First-principles data

Within SG4, a thin (100)-oriented layer of AuCu$_{2}$Zn (ca. 8 Å thick, outermost gold exchanged for mercury) is found to have a work function of 4.39 eV.

Within rMS-RPBEl, a neutral Nb-on-Ta antisite (site 2 of 2) in Ta2NbWSi8 (P2/m) (24-atom cell) is found to have an electronic DOS in a window of about ±0.4 eV centered on the Fermi energy of 0.263 states/eV per atom.